Calculated properties

crystal, case, theory, remark, result
one W atom dissolved in the fluorosilicate dielectric (SiOF) with 7% F, "charge +3, Fermi level at mid-gap, mean over cells' lowest sites", DD-PBE0 on r2SCAN geometries, not checked against measurements; the glass is a bond-switching model, dissolution energy with respect to a free W atom 0.56 eV
GaN (gallium(III) nitride), "complex of calcium at the gallium position and cadmium at the gallium position, charge +1, spin 3/2, about C1 symmetry, nucleus: N with 3 Ga at 1.96 to 1.98 Å and 1 Ca at 2.26 Å, with the most spin", r2SCAN on HSE06 geometries, a state with opposed spins is lower; the ground state is unsure, ¹⁴N quadrupole coupling constant e²qQ/h 2.43 MHz; Voronoi spin population of the atom 0.605 electrons
diffusion of the Ti vacancy along the Σ13 (510)[001] symmetric tilt grain boundary in rock-salt TiN, -, r²SCAN, not checked against measurements, energy change on moving the defect from bulk TiN to the boundary (negative if energetically favourable) -0.50 eV
hydroxylated w-ZnO(0001) with a bridging OH coverage of 5.6 nm⁻², "surface Zn atom (bonded to 4 O, and to O of the adsorbate; 1.1 Å below the adsorbate-free surface's top heavy atom; one of 4 alike) beside reacted HCOOH (split into OH (on Zn) and CHO (on O and Zn)), coverage 0.92 per nm²", r2SCAN ΔSCF on r2SCAN+rVV10 geometries, "the slab has an unscreened polarization field; the slab's own field lowers the top's lines by roughly 0.2 eV against the substrate's; its calibration, in a metal, may not carry over; other products may be lower", "Zn 2p3/2 BE (vs. E_vac of the adsorbate-free surface, one-point calibration to experiment) 1024.20 eV"
"TiO₂(101) (anatase, clean surface)", "ordered monolayer of the thiol C6HF5S (R-SH → RS* + H*, R = pentafluorophenyl, H* on a surface anion), 3.45 molecules per nm², 2 per cell", r2SCAN+rVV10 on rev-vdW-DF2 geometries, not checked against measurements, "per-molecule reaction energy ΔE_r (from the uncoated surface and gaseous reactant, ΔE_r < 0 favorable) -1.20 eV"
"La-substituted Pbca HfO₂ (antipolar orthorhombic), La/(all cations) = 6.25%, compensating O vacancy site fraction = 1.56%", "clamped to the polar phase's (001) plane at -3% biaxial strain, in its own lowest orientation, one quasi-random Hf30La2O63 cell", PBEsol, not checked against measurements, "smallest pseudocubic lattice constant 4.892 angstrom; intermediate axis length of the pseudocubic unit cell 5.101 angstrom; max(a_pc, b_pc, c_pc) 5.296 angstrom"
uncovered Al(100) substrate, "recoil ejection of Al from the surface, kick along the outward normal to the Al atom, which has 12 Al-Al bonds to the surface and lies 2.03 Å below the highest atom, 1.27 nm² cell at 0 K, one trajectory after a recoil of 12.36 eV", r2SCAN molecular dynamics, -, ΔE_pot at 5.79 fs 0.76 eV; ΔE_pot at 11.97 fs 3.00 eV; ΔE_pot at 17.89 fs 4.61 eV; ΔE_pot at 26.33 fs 3.43 eV; ΔE_pot at 35.3 fs 2.26 eV; ΔE_pot at 42.75 fs 3.07 eV
anatase cell of 12 TiO₂ units with 4 Mg and 8 Sb occupying Ti positions, "lowest arrangement found, stress-free, space group Cm, the ideal anatase cell's axes a ≤ b", LDA, not checked against measurements, lattice constant a 3.904 angstrom; unit cell parameter b 3.904 angstrom; c-axis lattice constant 9.793 angstrom; V per formula unit 37.31 Å3; largest cell-angle deviation Δθ_max from 90° 0.3 deg